Computed values

## clean Si(100)-p(2×2) (buckled dimers) + 5.1 HBr/nm², recoil ejection of SiH2 from the surface, 6.18 eV of recoil energy imparted along the outward normal to the entire SiH$_{2}$ moiety, attached via 2 Si–Si bonds with its Si lying 2.05 Å beneath the topmost atom, 1.18 nm² simulation cell, 0 K, single run
r2SCAN molecular dynamics results
increase in potential energy at t = 8.63 fs: 0.94 eV
increase in potential energy at t = 18.73 fs: 2.62 eV
increase in potential energy at t = 31.42 fs: 4.06 eV
increase in potential energy at t = 48.87 fs: 4.98 eV
increase in potential energy at t = 75.27 fs: 5.29 eV
increase in potential energy at t = 106.07 fs: 5.13 eV

## Si$_{0.5}$Ge$_{0.5}$(100)-(2×1):H surface (initially one H per dimer atom) with HF added at a coverage of 3.3 nm⁻², recoil ejection of SiHF from the surface, 5.479 eV center-of-mass recoil of SiHF along the outward normal, with its Si atom 3.13 Å below the highest atom and 2 Si-Ge bonds to the substrate, cell area 1.22 nm², T = 0 K, one trajectory
r2SCAN molecular dynamics results
increase in potential energy at t = 11.8 fs: 0.86 eV
increase in potential energy at t = 23.8 fs: 2.10 eV
increase in potential energy at t = 40.3 fs: 3.18 eV
increase in potential energy at t = 65.8 fs: 3.95 eV
increase in potential energy at t = 106.3 fs: 4.31 eV
increase in potential energy at t = 154.28 fs: 4.53 eV

## rearranged amorphous Si$_{3}$N$_{4}$ with NH$_{2}$ and NH groups, one impact of a neutral 35 eV Ar atom, normal incidence, aimed 0.1 Å from the highest Si atom, on a line passing 0.60 Å from H 0.7 Å above the top and 0.66 Å from N at the top, slab at 0 K, depth measured below the host's highest atom, negative above it
r2SCAN molecular dynamics results
remark: the total energy wasn't well conserved; one trajectory, not a mean; a learned potential made the glass
increase in potential energy at t = 30.4 fs: 5.56 eV
increase in potential energy at t = 40.7 fs: 17.56 eV
increase in potential energy at t = 63.2 fs: 24.83 eV
increase in potential energy at t = 101.8 fs: 22.66 eV
increase in potential energy at t = 171.1 fs: 17.51 eV
increase in potential energy at t = 200.7 fs: 17.83 eV

## a-SiO$_{2}$ with 2.1 OSi(CH3)3 and 2.1 OH per nm², recoil ejection of Si(CH3)3 from the surface, 1.45 nm² cell, 0 K, one simulation of a 11.59 eV kick along the outward normal to the whole Si(CH$_{3}$)$_{3}$ unit, which is anchored by 1 Si-O bond and whose Si sits 2.09 Å below the top atom
r2SCAN molecular dynamics results
remark: a learned potential made the glass
increase in potential energy at t = 104.8 fs: 8.12 eV
increase in potential energy at t = 133.3 fs: 8.82 eV